Relaxed structures from a DFT study of these cases:
- C on N's site with added H near the interface of pseudomorphic Al0.25Ga0.75N on GaN(0001)
- C on N's site near the interface of pseudomorphic Al0.25Ga0.75N on GaN(0001)

They can include metastable forms and reference structures, such as a clean host or a free molecule. Learned potentials proposed many of the starting structures, and made any amorphous part.

A periodic cell (Al20CGa140HN159, charge +1, net moment 1 μB), relaxed in r2SCAN:
321
Lattice="12.7344 0 0 0 11.0283 0 0 0 25.7721" pbc="T T T"
N -0.001 1.842 0.717
N 3.183 1.841 0.671
N 6.366 1.842 0.712
N 9.55 1.84 0.667
N 1.59 4.596 0.713
N 4.776 4.596 0.712
N 7.956 4.596 0.712
N 11.144 4.596 0.713
N 0 7.355 0.668
N 3.183 7.357 0.713
N 6.366 7.355 0.667
N 9.55 7.356 0.713
N 1.593 10.11 0.717
N 4.773 10.111 0.713
N 7.96 10.111 0.713
N 11.141 10.111 0.714
Ga 1.597 0.925 1.346
Ga 4.771 0.924 1.344
Ga 7.963 0.924 1.341
Ga 11.135 0.924 1.345
Ga 3.183 3.674 1.344
Ga 9.55 3.672 1.342
Ga 1.586 6.439 1.343
Ga 4.78 6.438 1.341
Ga 7.953 6.438 1.341
Ga 11.147 6.439 1.342
Ga 6.367 9.186 1.341
Ga 12.733 9.186 1.345
Ga -0.001 3.68 1.356
Ga 6.366 3.678 1.353
Ga 3.184 9.192 1.356
Ga 9.55 9.192 1.353
N 1.594 0.922 3.297
N 4.774 0.922 3.296
N 7.962 0.923 3.294
N 11.142 0.922 3.296
N 0.001 3.678 3.304
N 3.184 3.676 3.296
N 6.367 3.678 3.302
N 9.552 3.676 3.294
N 1.59 6.436 3.295
N 4.777 6.436 3.294
N 7.958 6.436 3.294
N 11.145 6.436 3.295
N 0.001 9.19 3.297
N 3.184 9.193 3.304
N 6.367 9.191 3.294
N 9.552 9.193 3.302
Ga 0.001 1.839 3.935
Ga 3.185 1.84 3.938
Ga 6.368 1.839 3.933
Ga 9.552 1.84 3.937
Ga 1.593 4.598 3.935
Ga 4.775 4.598 3.933
Ga 7.961 4.598 3.932
Ga 11.142 4.598 3.934
Ga 0.001 7.354 3.938
Ga 3.184 7.353 3.934
Ga 6.368 7.354 3.935
Ga 9.552 7.353 3.933
Ga 1.592 10.112 3.935
Ga 4.777 10.112 3.934
Ga 7.959 10.112 3.932
Ga 11.144 10.112 3.935
N 0.003 1.84 5.89
N 3.186 1.84 5.892
N 6.369 1.839 5.888
N 9.554 1.84 5.89
N 1.594 4.597 5.89
N 4.777 4.597 5.888
N 7.962 4.597 5.886
N 11.145 4.597 5.888
N 0.002 7.355 5.891
N 3.185 7.354 5.888
N 6.369 7.354 5.888
N 9.553 7.354 5.887
N 1.593 10.112 5.89
N 4.777 10.112 5.889
N 7.961 10.111 5.887
N 11.146 10.112 5.889
Ga 1.594 0.921 6.526
Ga 4.778 0.921 6.524
Ga 7.962 0.921 6.522
Ga 11.146 0.921 6.525
Ga 0.002 3.678 6.525
Ga 3.186 3.679 6.524
Ga 6.37 3.679 6.521
Ga 9.553 3.679 6.523
Ga 1.594 6.435 6.524
Ga 4.777 6.436 6.522
Ga 7.962 6.435 6.521
Ga 11.144 6.435 6.523
Ga 0.002 9.193 6.525
Ga 3.185 9.193 6.524
Ga 6.37 9.192 6.521
Ga 9.553 9.192 6.522
N 1.596 0.921 8.484
N 4.779 0.921 8.481
N 7.964 0.921 8.477
N 11.148 0.921 8.482
N 0.003 3.676 8.484
N 3.186 3.678 8.482
N 6.371 3.679 8.478
N 9.555 3.678 8.478
N 1.594 6.435 8.48
N 4.777 6.436 8.477
N 7.963 6.435 8.476
N 11.146 6.434 8.479
N 0.004 9.194 8.482
N 3.185 9.193 8.483
N 6.37 9.192 8.476
N 9.555 9.192 8.48
Ga 0.005 1.838 9.117
Ga 3.188 1.84 9.111
Ga 6.373 1.84 9.108
Ga 9.555 1.84 9.11
Ga 1.595 4.598 9.113
Ga 4.779 4.599 9.109
Ga 7.964 4.598 9.11
Ga 11.145 4.597 9.113
Ga 0.002 7.355 9.111
Ga 3.187 7.353 9.113
Ga 6.371 7.353 9.107
Ga 9.554 7.352 9.111
Ga 1.594 10.113 9.116
Ga 4.78 10.11 9.11
Ga 7.962 10.111 9.109
Ga 11.147 10.112 9.114
N 0.009 1.836 11.082
N 3.191 1.841 11.075
N 6.376 1.838 11.066
N 9.558 1.839 11.065
N 1.596 4.599 11.073
N 4.779 4.6 11.068
N 7.965 4.597 11.068
N 11.145 4.597 11.072
N 0.002 7.356 11.066
N 3.187 7.353 11.071
N 6.372 7.352 11.061
N 9.554 7.35 11.068
N 1.594 10.117 11.082
N 4.782 10.108 11.069
N 7.962 10.111 11.066
N 11.149 10.113 11.073
Ga 1.602 0.924 11.709
Ga 4.789 0.917 11.691
Ga 7.968 0.919 11.7
Ga 11.145 0.92 11.708
Ga 0.003 3.679 11.699
Ga 3.189 3.685 11.695
Ga 6.372 3.678 11.691
Ga 9.553 3.676 11.703
Ga 1.592 6.439 11.703
Ga 4.782 6.438 11.701
Ga 7.961 6.434 11.702
Ga 11.146 6.436 11.703
Ga 0.002 9.19 11.708
Ga 3.188 9.191 11.697
Ga 6.375 9.187 11.7
Ga 9.554 9.19 11.691
N 6.369 3.677 13.642
N 9.553 9.189 13.641
N 1.639 0.945 13.706
N 4.767 0.93 13.656
N 7.999 0.934 13.661
N 11.119 0.938 13.674
N 9.551 3.639 13.665
N 0.001 3.675 13.653
N 3.19 3.654 13.664
N 7.931 6.449 13.664
N 1.561 6.455 13.664
N 4.81 6.457 13.663
N 11.173 6.451 13.664
N 0.003 9.158 13.673
N 3.184 9.193 13.651
N 6.375 9.151 13.66
Al 3.23 1.854 14.221
Ga 6.386 1.84 14.275
Al 9.552 1.839 14.264
Ga 12.731 1.843 14.292
Ga 1.59 4.604 14.279
Ga 4.786 4.606 14.281
Ga 7.961 4.595 14.279
Ga 11.137 4.597 14.277
Ga 3.186 7.349 14.276
Al 6.373 7.351 14.264
Ga 9.55 7.352 14.277
Al 12.731 7.35 14.264
Ga 1.594 10.101 14.291
Ga 4.787 10.099 14.273
Ga 7.963 10.108 14.276
Ga 11.139 10.108 14.278
N 9.539 1.839 16.159
N 6.381 1.867 16.233
N 1.534 4.613 16.236
N 4.809 4.596 16.237
N 7.922 4.572 16.238
N 11.158 4.575 16.235
N 6.375 7.346 16.159
N 12.716 7.346 16.159
N 3.18 7.383 16.235
N 9.544 7.385 16.237
N 4.764 10.052 16.231
N 7.991 10.088 16.236
N 11.099 10.088 16.24
C 3.154 1.831 16.282
N 12.7 1.868 16.268
N 1.597 10.06 16.267
Ga 1.544 0.887 16.812
Ga 4.805 0.873 16.809
Ga 7.966 0.916 16.838
Ga 11.102 0.914 16.835
Ga 3.159 3.72 16.823
Al 6.358 3.672 16.833
Ga 9.539 3.667 16.839
Al 12.722 3.691 16.826
Ga 4.787 6.444 16.835
Ga 7.951 6.428 16.84
Ga 11.134 6.431 16.835
Ga 1.573 6.454 16.84
Al 3.192 9.177 16.822
Ga 6.383 9.165 16.84
Al 9.542 9.184 16.837
Ga 12.702 9.161 16.831
N 6.364 3.674 18.727
N 12.717 3.719 18.721
N 3.211 9.161 18.717
N 9.547 9.193 18.731
N 4.752 0.931 18.79
N 7.983 0.933 18.797
N 11.077 0.935 18.797
N 9.542 3.636 18.8
N 3.182 3.67 18.804
N 1.553 6.461 18.802
N 4.818 6.453 18.796
N 7.923 6.452 18.799
N 11.157 6.456 18.796
N 12.707 9.129 18.794
N 6.369 9.15 18.8
N 1.611 0.949 18.909
Ga 6.376 1.849 19.404
Al 9.519 1.841 19.41
Al 3.247 1.887 19.391
Ga 12.584 1.95 19.404
Ga 1.58 4.607 19.415
Ga 4.795 4.604 19.407
Ga 7.947 4.595 19.407
Ga 11.115 4.617 19.411
Ga 3.199 7.325 19.41
Al 12.713 7.328 19.411
Al 6.371 7.353 19.409
Ga 9.538 7.364 19.41
Ga 1.607 9.905 19.4
Ga 4.781 10.1 19.411
Ga 7.961 10.105 19.41
Ga 11.122 10.104 19.418
H 1.412 0.77 19.898
N 3.181 1.841 21.284
N 9.546 1.84 21.295
N 6.365 7.354 21.296
N 12.73 7.354 21.296
N 1.622 10.094 21.347
N 6.363 1.878 21.36
N 12.731 1.88 21.353
N 1.554 4.579 21.366
N 4.806 4.579 21.363
N 7.922 4.578 21.363
N 11.17 4.578 21.364
N 3.181 7.392 21.363
N 9.547 7.393 21.365
N 4.74 10.093 21.362
N 7.989 10.092 21.365
N 11.107 10.093 21.367
Ga 1.605 0.935 22.023
Ga 4.77 0.925 21.975
Ga 7.96 0.923 21.977
Ga 11.125 0.923 21.981
Ga 3.183 3.676 21.975
Al 6.365 3.678 21.974
Ga 9.544 3.671 21.977
Al 12.729 3.686 21.981
Ga 1.582 6.441 21.978
Ga 4.783 6.44 21.978
Ga 7.949 6.438 21.976
Ga 11.142 6.44 21.98
Al 3.188 9.19 21.978
Ga 6.368 9.183 21.976
Al 9.545 9.191 21.978
Ga 12.724 9.181 21.981
N 1.624 0.941 23.943
N 4.737 0.942 23.926
N 7.991 0.942 23.927
N 11.107 0.942 23.929
N 3.181 3.637 23.926
N 9.549 3.638 23.928
N 6.364 3.678 23.863
N 12.732 3.677 23.866
N 1.555 6.456 23.928
N 4.808 6.456 23.928
N 7.922 6.455 23.928
N 11.175 6.456 23.929
N -0.001 9.153 23.928
N 3.18 9.194 23.863
N 6.364 9.153 23.927
N 9.549 9.193 23.866
Ga 6.366 1.846 24.537
Al 9.547 1.841 24.545
Ga 12.725 1.849 24.547
Ga 1.587 4.596 24.538
Ga 4.779 4.595 24.536
Ga 7.952 4.595 24.536
Ga 11.142 4.596 24.538
Ga 3.183 7.358 24.538
Al 6.366 7.354 24.544
Ga 9.548 7.359 24.538
Al 12.732 7.353 24.546
Ga 1.594 10.102 24.547
Ga 4.771 10.11 24.538
Ga 7.961 10.109 24.537
Ga 11.135 10.108 24.54
Al 3.188 1.844 24.553

A periodic cell (Al20CGa140HN159, charge +1, net moment 1 μB), relaxed in r2SCAN:
321
Lattice="12.7344 0 0 0 11.0283 0 0 0 25.7721" pbc="T T T"
N 3.181 1.84 0.671
N 6.365 1.841 0.717
N 9.548 1.839 0.668
N 12.733 1.841 0.713
N 1.589 4.595 0.713
N 4.775 4.595 0.713
N 7.955 4.595 0.713
N 11.142 4.595 0.712
N 3.182 7.356 0.713
N 6.365 7.354 0.668
N 9.548 7.355 0.713
N 12.732 7.353 0.667
N 1.592 10.11 0.713
N 4.771 10.109 0.717
N 7.958 10.11 0.714
N 11.139 10.109 0.713
Ga 1.593 0.923 1.344
Ga 4.767 0.924 1.346
Ga 7.963 0.923 1.345
Ga 11.135 0.923 1.342
Ga 3.181 3.673 1.344
Ga 9.549 3.671 1.342
Ga 1.584 6.437 1.341
Ga 4.778 6.438 1.343
Ga 7.952 6.437 1.342
Ga 11.146 6.437 1.341
Ga 6.366 9.185 1.345
Ga 12.732 9.185 1.342
Ga 6.365 3.679 1.356
Ga 12.732 3.677 1.353
Ga 3.18 9.191 1.356
Ga 9.549 9.191 1.354
N 1.59 0.922 3.296
N 4.77 0.922 3.297
N 7.957 0.922 3.297
N 11.137 0.922 3.295
N 3.18 3.676 3.296
N 6.363 3.678 3.304
N 9.547 3.676 3.295
N 12.731 3.678 3.302
N 1.587 6.436 3.294
N 4.774 6.436 3.296
N 7.953 6.436 3.295
N 11.141 6.436 3.294
N 3.18 9.192 3.304
N 6.364 9.19 3.297
N 9.547 9.192 3.302
N 12.731 9.19 3.295
Ga 3.18 1.84 3.938
Ga 6.364 1.839 3.936
Ga 9.547 1.84 3.937
Ga 12.731 1.839 3.933
Ga 1.589 4.598 3.933
Ga 4.771 4.598 3.935
Ga 7.957 4.598 3.934
Ga 11.138 4.598 3.932
Ga 3.18 7.353 3.934
Ga 6.364 7.354 3.938
Ga 9.547 7.353 3.933
Ga 12.731 7.354 3.935
Ga 1.587 10.112 3.934
Ga 4.773 10.112 3.935
Ga 7.955 10.112 3.935
Ga 11.14 10.112 3.933
N 3.179 1.841 5.892
N 6.362 1.84 5.89
N 9.545 1.84 5.89
N 12.73 1.84 5.888
N 1.588 4.598 5.888
N 4.771 4.598 5.89
N 7.954 4.598 5.888
N 11.137 4.598 5.886
N 3.18 7.355 5.888
N 6.363 7.356 5.891
N 9.546 7.354 5.887
N 12.73 7.355 5.888
N 1.588 10.112 5.889
N 4.771 10.113 5.89
N 7.954 10.112 5.889
N 11.138 10.112 5.887
Ga 1.587 0.921 6.524
Ga 4.771 0.922 6.526
Ga 7.953 0.922 6.525
Ga 11.137 0.921 6.522
Ga 3.179 3.679 6.524
Ga 6.363 3.678 6.525
Ga 9.546 3.679 6.523
Ga 12.729 3.679 6.521
Ga 1.588 6.436 6.522
Ga 4.771 6.436 6.524
Ga 7.955 6.436 6.524
Ga 11.137 6.435 6.521
Ga 3.18 9.193 6.524
Ga 6.362 9.194 6.526
Ga 9.546 9.193 6.523
Ga 12.729 9.193 6.522
N 1.586 0.922 8.481
N 4.769 0.923 8.484
N 7.951 0.922 8.482
N 11.136 0.922 8.477
N 3.179 3.68 8.482
N 6.362 3.678 8.484
N 9.545 3.679 8.478
N 12.728 3.68 8.478
N 1.587 6.438 8.477
N 4.77 6.437 8.48
N 7.953 6.436 8.479
N 11.137 6.436 8.476
N 3.18 9.195 8.483
N 6.36 9.195 8.482
N 9.544 9.193 8.48
N 12.729 9.194 8.477
Ga 3.177 1.842 9.111
Ga 6.361 1.84 9.117
Ga 9.544 1.841 9.11
Ga 12.726 1.841 9.108
Ga 1.585 4.601 9.108
Ga 4.771 4.6 9.112
Ga 7.955 4.599 9.113
Ga 11.136 4.599 9.11
Ga 3.179 7.355 9.113
Ga 6.363 7.356 9.111
Ga 9.546 7.354 9.111
Ga 12.728 7.355 9.107
Ga 1.585 10.111 9.111
Ga 4.771 10.114 9.117
Ga 7.953 10.113 9.114
Ga 11.137 10.113 9.11
N 3.175 1.843 11.075
N 6.357 1.837 11.082
N 9.542 1.841 11.065
N 12.724 1.84 11.066
N 1.586 4.603 11.066
N 4.771 4.602 11.072
N 7.955 4.599 11.072
N 11.135 4.599 11.068
N 3.179 7.356 11.071
N 6.363 7.359 11.066
N 9.546 7.352 11.068
N 12.728 7.355 11.061
N 1.584 10.111 11.07
N 4.771 10.119 11.082
N 7.951 10.114 11.074
N 11.138 10.113 11.067
Ga 1.577 0.92 11.692
Ga 4.763 0.927 11.71
Ga 7.955 0.922 11.708
Ga 11.132 0.921 11.701
Ga 3.176 3.688 11.693
Ga 6.363 3.681 11.698
Ga 9.546 3.677 11.703
Ga 12.727 3.68 11.691
Ga 1.583 6.441 11.701
Ga 4.773 6.441 11.702
Ga 7.954 6.438 11.703
Ga 11.138 6.436 11.702
Ga 3.177 9.194 11.698
Ga 6.363 9.193 11.708
Ga 9.546 9.192 11.692
Ga 12.725 9.189 11.701
N 12.73 3.678 13.642
N 9.546 9.191 13.642
N 1.602 0.935 13.659
N 4.726 0.949 13.707
N 7.981 0.94 13.674
N 11.102 0.935 13.662
N 9.549 3.641 13.665
N 3.176 3.661 13.659
N 6.364 3.677 13.652
N 1.555 6.46 13.662
N 4.805 6.459 13.663
N 7.926 6.454 13.665
N 11.169 6.451 13.664
N 3.18 9.196 13.652
N 6.362 9.161 13.674
N 12.725 9.154 13.661
Al 3.138 1.865 14.222
Ga 6.37 1.846 14.292
Al 9.549 1.841 14.263
Ga 12.716 1.841 14.278
Ga 1.579 4.609 14.278
Ga 4.777 4.608 14.276
Ga 7.963 4.599 14.276
Ga 11.139 4.597 14.279
Ga 3.18 7.352 14.276
Al 6.368 7.354 14.264
Ga 9.55 7.353 14.277
Al 12.726 7.354 14.264
Ga 1.579 10.103 14.276
Ga 4.77 10.105 14.292
Ga 7.96 10.11 14.278
Ga 11.137 10.109 14.277
N 9.562 1.839 16.159
N 12.72 1.866 16.235
N 1.558 4.594 16.235
N 4.834 4.614 16.233
N 7.943 4.577 16.234
N 11.179 4.572 16.238
N 6.383 7.349 16.16
N 12.725 7.344 16.159
N 3.185 7.383 16.235
N 9.556 7.385 16.237
N 1.6 10.051 16.233
N 8 10.089 16.24
N 11.108 10.088 16.237
C 3.208 1.824 16.28
N 6.403 1.87 16.268
N 4.766 10.065 16.269
Ga 1.566 0.873 16.816
Ga 4.824 0.893 16.815
Ga 8 0.914 16.833
Ga 11.136 0.915 16.838
Al 0.008 3.67 16.833
Ga 3.21 3.723 16.814
Al 6.379 3.693 16.824
Ga 9.561 3.667 16.839
Ga 1.578 6.444 16.835
Ga 7.965 6.432 16.835
Ga 11.148 6.427 16.84
Ga 4.792 6.456 16.84
Al 3.171 9.178 16.824
Ga 6.396 9.164 16.833
Al 9.557 9.183 16.838
Ga 12.717 9.164 16.841
N 0 3.671 18.727
N 6.382 3.719 18.719
N 3.152 9.159 18.719
N 9.55 9.192 18.732
N 1.607 0.925 18.797
N 8.024 0.933 18.795
N 11.116 0.93 18.797
N 9.557 3.634 18.8
N 3.183 3.66 18.796
N 1.547 6.449 18.795
N 11.175 6.45 18.799
N 4.811 6.458 18.802
N 7.94 6.456 18.796
N 6.388 9.129 18.796
N 12.727 9.146 18.801
N 4.748 0.935 18.911
Al 9.582 1.839 19.41
Ga 12.722 1.846 19.406
Al 3.114 1.878 19.392
Ga 6.527 1.954 19.402
Ga 1.57 4.599 19.404
Ga 4.783 4.603 19.413
Ga 7.985 4.617 19.411
Ga 11.153 4.593 19.407
Ga 3.166 7.325 19.41
Al 6.384 7.329 19.411
Al 12.727 7.35 19.409
Ga 9.56 7.363 19.41
Ga 4.753 9.915 19.402
Ga 1.581 10.096 19.413
Ga 7.975 10.101 19.418
Ga 11.137 10.103 19.411
H 4.982 0.802 19.899
N 3.183 1.838 21.285
N 9.552 1.838 21.296
N -0.001 7.351 21.296
N 6.368 7.351 21.296
N 0 1.875 21.362
N 6.367 1.877 21.35
N 1.559 4.576 21.361
N 4.809 4.576 21.364
N 7.928 4.576 21.363
N 11.176 4.576 21.363
N 3.183 7.389 21.363
N 9.551 7.391 21.366
N 1.623 10.089 21.364
N 4.741 10.09 21.351
N 7.991 10.091 21.368
N 11.108 10.09 21.366
Ga 1.593 0.922 21.976
Ga 4.757 0.93 22.023
Ga 7.973 0.92 21.981
Ga 11.137 0.92 21.978
Ga 3.181 3.672 21.975
Al 6.368 3.684 21.98
Ga 9.554 3.669 21.977
Al 12.733 3.676 21.974
Ga 1.581 6.436 21.977
Ga 4.782 6.439 21.977
Ga 7.956 6.438 21.98
Ga 11.149 6.436 21.976
Al 3.175 9.187 21.98
Ga 6.373 9.179 21.981
Al 9.553 9.188 21.978
Ga 12.73 9.18 21.977
N 1.627 0.94 23.926
N 4.74 0.939 23.943
N 7.991 0.94 23.929
N 11.107 0.939 23.928
N 3.183 3.635 23.926
N 9.549 3.636 23.928
N -0.001 3.676 23.863
N 6.365 3.675 23.865
N 1.556 6.453 23.928
N 4.809 6.454 23.928
N 7.923 6.454 23.929
N 11.176 6.454 23.928
N -0.001 9.15 23.928
N 3.183 9.192 23.865
N 6.364 9.151 23.928
N 9.549 9.191 23.866
Ga 6.373 1.847 24.547
Al 9.551 1.84 24.546
Ga 12.733 1.844 24.537
Ga 1.585 4.593 24.537
Ga 4.777 4.594 24.538
Ga 7.956 4.594 24.538
Ga 11.146 4.594 24.536
Ga 3.182 7.356 24.538
Al 6.366 7.351 24.546
Ga 9.551 7.357 24.538
Al 12.732 7.352 24.545
Ga 1.593 10.108 24.538
Ga 4.77 10.099 24.547
Ga 7.963 10.107 24.54
Ga 11.137 10.107 24.538
Al 3.176 1.842 24.553

A periodic cell (Al20CGa140HN159), relaxed in r2SCAN:
321
Lattice="12.7344 0 0 0 11.0283 0 0 0 25.7721" pbc="T T T"
N 3.182 1.838 0.669
N 6.366 1.839 0.715
N 9.55 1.838 0.671
N 12.733 1.839 0.715
N 1.589 4.594 0.715
N 4.776 4.594 0.715
N 7.956 4.594 0.717
N 11.143 4.594 0.717
N 3.182 7.353 0.717
N 6.366 7.352 0.671
N 9.55 7.354 0.716
N 12.733 7.352 0.671
N 1.592 10.108 0.715
N 4.773 10.108 0.715
N 7.96 10.107 0.716
N 11.139 10.107 0.716
Ga 1.596 0.921 1.335
Ga 4.769 0.921 1.335
Ga 7.963 0.921 1.335
Ga 11.136 0.921 1.335
Ga -0.001 3.675 1.347
Ga 3.182 3.67 1.335
Ga 6.365 3.675 1.347
Ga 9.549 3.67 1.336
Ga 1.585 6.435 1.336
Ga 4.779 6.435 1.336
Ga 7.953 6.436 1.337
Ga 11.146 6.436 1.337
Ga 3.182 9.19 1.346
Ga 6.366 9.184 1.335
Ga 9.549 9.189 1.349
Ga 12.733 9.184 1.335
N 1.592 0.917 3.293
N 4.772 0.917 3.293
N 7.96 0.917 3.292
N 11.139 0.917 3.292
N 3.182 3.671 3.294
N 6.366 3.674 3.301
N 9.549 3.671 3.293
N 12.733 3.674 3.301
N 1.588 6.431 3.294
N 4.776 6.431 3.294
N 7.956 6.432 3.294
N 11.142 6.432 3.294
N 3.182 9.187 3.299
N 6.367 9.185 3.293
N 9.549 9.187 3.301
N 12.732 9.185 3.293
Ga 3.182 1.835 3.929
Ga 6.367 1.834 3.924
Ga 9.55 1.835 3.93
Ga 12.732 1.834 3.924
Ga 1.591 4.593 3.926
Ga 4.774 4.593 3.926
Ga 7.96 4.593 3.926
Ga 11.139 4.593 3.926
Ga 3.182 7.348 3.925
Ga 6.367 7.349 3.93
Ga 9.55 7.349 3.928
Ga 12.732 7.349 3.93
Ga 1.589 10.105 3.924
Ga 4.775 10.105 3.924
Ga 7.957 10.107 3.926
Ga 11.142 10.107 3.926
N 3.182 1.831 5.886
N 6.369 1.832 5.88
N 9.55 1.834 5.885
N 12.731 1.832 5.88
N 1.591 4.59 5.885
N 4.774 4.59 5.885
N 7.96 4.591 5.883
N 11.139 4.591 5.883
N 3.182 7.346 5.881
N 6.368 7.346 5.885
N 9.55 7.347 5.885
N 12.732 7.346 5.885
N 1.589 10.101 5.881
N 4.776 10.101 5.88
N 7.959 10.104 5.883
N 11.141 10.104 5.883
Ga 1.585 0.91 6.508
Ga 4.779 0.91 6.508
Ga 7.96 0.913 6.516
Ga 11.139 0.913 6.516
Ga 3.182 3.671 6.514
Ga 6.37 3.67 6.511
Ga 9.549 3.671 6.519
Ga 12.729 3.67 6.511
Ga 1.59 6.431 6.514
Ga 4.774 6.431 6.514
Ga 7.959 6.428 6.52
Ga 11.14 6.428 6.52
Ga 3.182 9.184 6.514
Ga 6.368 9.184 6.516
Ga 9.549 9.185 6.52
Ga 12.73 9.184 6.516
N 1.581 0.904 8.463
N 4.783 0.904 8.462
N 7.96 0.911 8.471
N 11.139 0.911 8.471
N 3.182 3.667 8.479
N 6.372 3.669 8.469
N 9.549 3.669 8.475
N 12.727 3.669 8.469
N 1.589 6.431 8.472
N 4.775 6.431 8.472
N 7.959 6.426 8.476
N 11.14 6.426 8.476
N 3.182 9.18 8.472
N 6.37 9.181 8.471
N 9.549 9.183 8.477
N 12.729 9.181 8.471
Ga 3.182 1.807 9.065
Ga 6.372 1.83 9.102
Ga 9.55 1.831 9.11
Ga 12.727 1.83 9.102
Ga 1.578 4.594 9.086
Ga 4.787 4.594 9.086
Ga 7.962 4.59 9.113
Ga 11.137 4.59 9.113
Ga 3.182 7.344 9.112
Ga 6.37 7.346 9.109
Ga 9.55 7.345 9.114
Ga 12.729 7.346 9.109
Ga 1.587 10.095 9.103
Ga 4.778 10.095 9.103
Ga 7.958 10.103 9.111
Ga 11.141 10.103 9.111
N 3.183 1.784 11.025
N 6.372 1.832 11.056
N 9.55 1.832 11.062
N 12.727 1.832 11.056
N 1.588 4.585 11.053
N 4.777 4.585 11.053
N 7.96 4.59 11.07
N 11.14 4.59 11.07
N 3.182 7.336 11.072
N 6.368 7.342 11.064
N 9.55 7.344 11.07
N 12.731 7.342 11.064
N 1.586 10.091 11.055
N 4.778 10.09 11.055
N 7.956 10.104 11.066
N 11.143 10.104 11.066
Ga 3.182 3.611 11.511
Ga 1.572 0.895 11.684
Ga 4.793 0.895 11.684
Ga 7.962 0.913 11.71
Ga 11.137 0.913 11.71
Ga 6.371 3.665 11.698
Ga 9.549 3.667 11.709
Ga 12.727 3.665 11.698
Ga 1.582 6.43 11.706
Ga 4.782 6.43 11.706
Ga 7.959 6.428 11.714
Ga 11.14 6.428 11.714
Ga 3.182 9.184 11.7
Ga 6.369 9.182 11.71
Ga 9.549 9.186 11.7
Ga 12.73 9.182 11.71
H 3.182 4.737 13.193
N 1.613 0.951 13.621
N 4.751 0.951 13.621
N 6.385 3.668 13.646
N 12.713 3.668 13.646
N 3.182 3.798 13.608
N 3.182 9.196 13.644
N 9.549 9.189 13.645
N 7.99 0.935 13.666
N 11.109 0.934 13.666
N 9.549 3.635 13.668
N 1.558 6.445 13.674
N 4.806 6.445 13.674
N 7.926 6.45 13.672
N 11.173 6.45 13.672
N 0.001 9.162 13.665
N 6.364 9.162 13.665
Al 3.182 1.809 14.254
Ga 6.37 1.828 14.306
Al 9.55 1.833 14.282
Ga 12.729 1.828 14.306
Ga 7.976 4.595 14.3
Ga 11.123 4.595 14.3
Ga 3.182 7.366 14.309
Al 6.372 7.367 14.282
Ga 9.55 7.356 14.296
Al 12.727 7.367 14.282
Ga 1.591 10.123 14.299
Ga 4.773 10.123 14.299
Ga 7.96 10.11 14.294
Ga 11.139 10.11 14.294
Ga 1.462 4.626 14.386
Ga 4.903 4.626 14.386
N 9.55 1.84 16.171
C 3.183 1.875 16.155
N 6.395 1.878 16.25
N 12.704 1.878 16.25
N 6.375 7.362 16.171
N 9.55 7.39 16.248
N 12.724 7.362 16.171
N 1.605 10.086 16.244
N 4.759 10.085 16.244
N 7.995 10.094 16.245
N 11.104 10.094 16.245
N 1.533 4.616 16.289
N 4.832 4.616 16.289
N 7.931 4.58 16.251
N 11.168 4.581 16.251
N 3.182 7.401 16.255
Ga 1.621 0.953 16.846
Ga 4.743 0.953 16.846
Al 3.182 9.214 16.849
Ga 7.968 0.925 16.858
Ga 11.13 0.925 16.858
Ga 3.182 3.661 16.868
Al 6.376 3.671 16.873
Ga 9.549 3.666 16.86
Al 12.722 3.671 16.873
Ga 7.952 6.44 16.858
Ga 11.147 6.44 16.858
Ga 1.577 6.468 16.876
Ga 4.787 6.468 16.876
Ga 6.369 9.194 16.856
Al 9.549 9.193 16.851
Ga 12.73 9.194 16.856
N 3.182 9.201 18.742
N 9.549 9.193 18.742
N 1.61 0.939 18.829
N 4.755 0.938 18.829
N 7.995 0.941 18.815
N 11.104 0.941 18.815
N 9.549 3.641 18.815
N 3.182 3.669 18.84
N 6.369 3.68 18.757
N 12.73 3.68 18.757
N 1.555 6.468 18.824
N 4.809 6.468 18.824
N 7.925 6.456 18.813
N 11.174 6.456 18.813
N 6.37 9.157 18.813
N 12.729 9.157 18.813
Al 3.182 1.846 19.396
Ga 6.366 1.843 19.423
Al 9.55 1.841 19.419
Ga 12.733 1.843 19.423
Ga 1.585 4.603 19.425
Ga 4.779 4.603 19.425
Ga 7.953 4.596 19.423
Ga 11.146 4.596 19.423
Ga 3.182 7.374 19.423
Al 6.37 7.362 19.422
Ga 9.55 7.363 19.418
Al 12.729 7.362 19.422
Ga 1.593 10.117 19.416
Ga 4.771 10.116 19.416
Ga 7.964 10.111 19.418
Ga 11.135 10.111 19.418
N 3.182 1.843 21.299
N 9.55 1.842 21.308
N 6.369 7.357 21.309
N 12.73 7.357 21.309
N 6.37 1.881 21.382
N 12.729 1.881 21.382
N 1.553 4.583 21.384
N 4.811 4.584 21.384
N 7.927 4.581 21.379
N 11.172 4.581 21.379
N 3.182 7.395 21.38
N 9.55 7.394 21.375
N 1.623 10.091 21.378
N 4.742 10.091 21.378
N 7.992 10.094 21.376
N 11.107 10.094 21.376
Ga 1.599 0.928 21.971
Ga 4.766 0.927 21.971
Ga 7.964 0.926 21.979
Ga 11.135 0.926 21.979
Ga 3.182 3.672 21.972
Al 6.367 3.68 21.981
Ga 9.549 3.672 21.98
Al 12.732 3.68 21.981
Ga 1.583 6.442 21.98
Ga 4.782 6.442 21.98
Ga 7.952 6.441 21.98
Ga 11.147 6.441 21.98
Ga -0.001 9.188 21.979
Al 3.182 9.195 21.98
Ga 6.366 9.188 21.979
Al 9.549 9.194 21.979
N 1.625 0.941 23.933
N 4.739 0.941 23.932
N 7.993 0.94 23.937
N 11.106 0.94 23.937
N 3.182 3.638 23.933
N 9.549 3.637 23.937
N 6.367 3.678 23.874
N 12.732 3.678 23.874
N 1.555 6.456 23.937
N 4.809 6.457 23.937
N 7.923 6.455 23.936
N 11.176 6.455 23.936
N 3.182 9.192 23.874
N 6.367 9.152 23.936
N 9.549 9.191 23.872
N 12.732 9.152 23.936
Ga -0.001 1.843 24.532
Al 3.182 1.84 24.54
Ga 6.365 1.843 24.532
Al 9.55 1.839 24.544
Ga 1.587 4.595 24.532
Ga 4.777 4.595 24.532
Ga 7.954 4.595 24.535
Ga 11.145 4.595 24.535
Ga 3.182 7.359 24.535
Al 6.366 7.354 24.544
Ga 9.55 7.358 24.535
Al 12.733 7.354 24.544
Ga 1.594 10.11 24.532
Ga 4.771 10.11 24.532
Ga 7.962 10.108 24.534
Ga 11.137 10.108 24.534
